| crystal | system | theory | result |
|---|---|---|---|
| aqueous [VO(C2HO4)(OH)(H2O)2]⁺ | distorted octahedral, singlet, ligand bound by 2 carboxyl O, protonated at carboxyl O; ligand, in any protonation state: oxalate | ωB97M-V/SMD//B3LYP-D4 with no outer waters | intrinsic atomic orbital partial charge on vanadium 1.50 e; intrinsic atomic orbital charge on the oxalate ligand -0.37 e; q_IAO(OH ligand) -0.19 e; mean IAO partial charge on the H₂O ligands 0.19 e; intrinsic atomic orbital (IAO) partial charge of the oxo ligand -0.32 e; q_IAO(most positive H) 0.462 e |
| VOF3(H2O)⁻ (aq) | distorted trigonal bipyramidal, doublet | ωB97M-V/SMD//B3LYP-D4 with no outer waters | intrinsic atomic orbital partial charge on vanadium 1.51 e; average intrinsic atomic orbital (IAO) charge per F ligand -0.67 e; intrinsic atomic orbital (IAO) partial charge of the oxo ligand -0.67 e; net charge of the inner-sphere water molecule in the intrinsic atomic orbital basis 0.16 e; q_IAO(most positive H) 0.436 e; integrated spin density on V 1.05 |